Relaxed structures from a DFT study of these cases:
- solid La(C5H4SiMe3)3 (C5H4SiMe3 has SMILES C[Si](C)(C)c1cc[cH-]c1); molecular crystal
- gaseous La(C5H4SiMe3)3 (C5H4SiMe3 has SMILES C[Si](C)(C)c1cc[cH-]c1)

They can include metastable forms, forms that only their symmetry keeps from distorting, and reference structures, such as a clean host or a free molecule. Many lattices were held, and may come from another functional.

The crystal (LaSi3C24H39), relaxed in rev-vdW-DF2 with the lattice free:
{"group": "Pbca", "cell": {"a": 8.327, "b": 21.782, "c": 29.109}, "sites": [["C", "8c", 0.0333, 0.0888, 0.488], ["C", "8c", 0.0638, 0.5933, 0.1509], ["C", "8c", 0.0661, 0.5702, 0.8133], ["C", "8c", 0.0669, 0.0837, 0.143], ["C", "8c", 0.0721, 0.2173, 0.2147], ["C", "8c", 0.0722, 0.0797, 0.8156], ["C", "8c", 0.0938, 0.2192, 0.7217], ["C", "8c", 0.0991, 0.5859, 0.4893], ["C", "8c", 0.1383, 0.2337, 0.5293], ["C", "8c", 0.1474, 0.7051, 0.5741], ["C", "8c", 0.1558, 0.7302, 0.0744], ["C", "8c", 0.1772, 0.7427, 0.1882], ["C", "8c", 0.2103, 0.2124, 0.047], ["C", "8c", 0.2134, 0.1926, 0.1934], ["C", "8c", 0.2156, 0.6938, 0.9174], ["C", "8c", 0.2227, 0.0454, 0.575], ["C", "8c", 0.2232, 0.7414, 0.4175], ["C", "8c", 0.2247, 0.1815, 0.546], ["C", "8c", 0.2302, 0.6721, 0.8711], ["C", "8c", 0.2325, 0.0643, 0.2358], ["C", "8c", 0.2432, 0.7217, 0.3712], ["C", "8c", 0.2487, 0.2031, 0.7048], ["C", "8c", 0.2489, 0.7255, 0.8429], ["C", "8c", 0.2492, 0.0384, 0.903], ["H", "8c", 0.0063, 0.1886, 0.7373], ["H", "8c", 0.0102, 0.0976, 0.9912], ["H", "8c", 0.0309, 0.1238, 0.4606], ["H", "8c", 0.0349, 0.2325, 0.5063], ["H", "8c", 0.0353, 0.6917, 0.2755], ["H", "8c", 0.0368, 0.0433, 0.4713], ["H", "8c", 0.0376, 0.5885, 0.6643], ["H", "8c", 0.0379, 0.1125, 0.3295], ["H", "8c", 0.0454, 0.5434, 0.1478], ["H", "8c", 0.0495, 0.5932, 0.3402], ["H", "8c", 0.0525, 0.0787, 0.6709], ["H", "8c", 0.0546, 0.6782, 0.5913], ["H", "8c", 0.0571, 0.7402, 0.1734], ["H", "8c", 0.0596, 0.6124, 0.1159], ["H", "8c", 0.065, 0.0328, 0.8015], ["H", "8c", 0.0673, 0.1076, 0.1095], ["H", "8c", 0.0709, 0.5214, 0.8035], ["H", "8c", 0.072, 0.5971, 0.7813], ["H", "8c", 0.0722, 0.0342, 0.1358], ["H", "8c", 0.073, 0.7002, 0.0925], ["H", "8c", 0.0738, 0.1121, 0.7865], ["H", "8c", 0.0804, 0.5925, 0.9929], ["H", "8c", 0.0911, 0.5374, 0.4788], ["H", "8c", 0.1, 0.6142, 0.4578], ["H", "8c", 0.1156, 0.0485, 0.5971], ["H", "8c", 0.1175, 0.0716, 0.2538], ["H", "8c", 0.1405, 0.0479, 0.9235], ["H", "8c", 0.1463, 0.544, 0.9258], ["H", "8c", 0.1705, 0.5785, 0.2593], ["H", "8c", 0.1713, 0.5553, 0.5966], ["H", "8c", 0.1723, 0.1654, 0.0399], ["H", "8c", 0.1983, 0.6573, 0.7053], ["H", "8c", 0.2025, 0.6653, 0.948], ["H", "8c", 0.2172, 0.7124, 0.4479], ["H", "8c", 0.2331, 0.5026, 0.0632], ["H", "8c", 0.2359, 0.2258, 0.8056], ["H", "8c", 0.2446, 0.5102, 0.3924], ["H", "8c", 0.2455, 0.1742, 0.3597], ["H", "8c", 0.2455, 0.0145, 0.2295], ["La", "8c", 0.0723, 0.2321, 0.6251], ["Si", "8c", 0.2157, 0.1007, 0.5251], ["Si", "8c", 0.2397, 0.1093, 0.1804], ["Si", "8c", 0.2418, 0.5906, 0.8515]]}

A free molecule (24 C, 39 H, 1 La and 3 Si atoms), relaxed in rev-vdW-DF2:
67
pbc="F F F"
H -1.009 -2.15 0.39
H -0.878 -3.738 1.122
H 0.577 -2.732 1.007
H -0.141 -2.551 5.219
H -0.292 -4.008 4.203
H 1.126 -2.945 4.036
H -2.952 -1.495 4.204
H -3.124 -2.97 3.221
H -3.26 -1.371 2.455
H 5.48 2.366 0.25
H 4.25 2.725 1.483
H 4.997 4.05 0.566
H 3.234 3.322 -3.297
H 4.84 2.753 -2.792
H 4.353 4.442 -2.485
H 2.251 5.104 -0.347
H 1.407 3.826 0.553
H 1.096 4.051 -1.187
H -4.328 -2.464 -3.904
H -3.324 -1.059 -4.345
H -4.715 -0.846 -3.26
H -1.82 -3.946 -2.973
H -0.801 -2.552 -3.387
H -0.712 -3.266 -1.758
H -4.266 -3.571 -1.041
H -4.645 -1.967 -0.379
H -3.239 -2.872 0.229
H -0.347 3.11 2.271
H 2.167 2.137 2.44
H 2.615 -2.149 -0.116
H 1.379 -1.591 -2.455
H -0.768 2.842 -2.044
H -2.263 2.734 0.205
H -2.057 1.065 2.625
H 2.008 -0.508 2.894
H 3.593 0.149 0.878
H 1.635 1.046 -2.917
H -0.815 0.411 -3.192
H -3.241 0.238 0.431
C -0.508 -2.703 1.21
C 0.039 -2.957 4.211
C -2.72 -1.945 3.225
C 4.624 3.016 0.489
C 3.996 3.399 -2.505
C 1.88 4.068 -0.413
C -3.89 -1.527 -3.524
C -1.398 -3.007 -2.579
C -3.818 -2.633 -0.675
C -0.073 2.067 2.43
C 1.25 1.556 2.522
C 2.508 -1.16 -0.564
C 1.867 -0.869 -1.801
C -1.282 1.962 -1.658
C -2.076 1.908 -0.48
C -0.97 0.993 2.637
C 1.162 0.169 2.773
C 3.034 0.046 -0.051
C 2.005 0.516 -2.039
C -1.312 0.683 -2.26
C -2.578 0.593 -0.359
C -0.22 -0.204 2.84
C 2.715 1.114 -0.948
C -2.11 -0.193 -1.464
Si -0.867 -1.945 2.914
Si 3.293 2.887 -0.836
Si -2.78 -1.843 -2.035
La 0.217 0.388 0.133

A free molecule (24 C, 39 H, 1 La and 3 Si atoms), relaxed in rev-vdW-DF2:
67
pbc="F F F"
H -1.142 -2.085 0.475
H -1.026 -3.741 1.035
H 0.453 -2.771 0.951
H -0.34 -4.361 4.032
H 1.102 -3.322 3.939
H -0.118 -3.031 5.198
H -2.944 -1.792 4.376
H -3.166 -3.155 3.252
H -3.278 -1.484 2.656
H 1.21 3.739 0.207
H 2.477 4.927 -0.163
H 2.791 3.635 1.016
H 5.264 2.44 -2.251
H 5.328 2.778 -0.508
H 5.054 4.109 -1.659
H 2.556 2.587 -3.782
H 2.342 4.26 -3.22
H 1.061 3.058 -2.939
H -2.727 -0.362 -4.452
H -4.253 -0.223 -3.553
H -3.817 -1.766 -4.338
H -1.493 -3.409 -3.329
H -0.353 -2.046 -3.269
H -0.631 -3.039 -1.817
H -4.139 -3.262 -1.624
H -4.633 -1.727 -0.875
H -3.321 -2.689 -0.155
H -0.25 2.919 2.776
H 2.236 1.888 2.928
H 2.947 -1.873 0.856
H 1.667 -2.203 -1.506
H -0.671 3.212 -1.23
H -2.252 2.631 0.879
H -2.008 0.886 2.947
H 2.022 -0.782 3.176
H 3.635 0.712 1.072
H 1.582 0.178 -2.743
H -0.606 1.059 -2.84
H -3.17 0.122 0.565
C -0.62 -2.731 1.21
C 0.02 -3.326 4.146
C -2.738 -2.144 3.353
C 2.296 3.862 0.058
C 4.824 3.052 -1.448
C 2.152 3.205 -2.964
C -3.417 -0.901 -3.784
C -1.121 -2.588 -2.694
C -3.764 -2.363 -1.109
C -0.003 1.861 2.866
C 1.307 1.318 2.946
C 2.729 -1.091 0.129
C 2.056 -1.264 -1.113
C -1.168 2.259 -1.046
C -2.013 1.959 0.056
C -0.923 0.793 2.975
C 1.19 -0.082 3.092
C 3.095 0.268 0.235
C 2.017 -0.012 -1.763
C -1.139 1.124 -1.892
C -2.483 0.638 -0.108
C -0.199 -0.431 3.102
C 2.643 0.969 -0.93
C -1.948 0.095 -1.323
Si -0.894 -2.153 3
Si 2.968 2.763 -1.326
Si -2.54 -1.443 -2.208
La 0.286 0.348 0.46
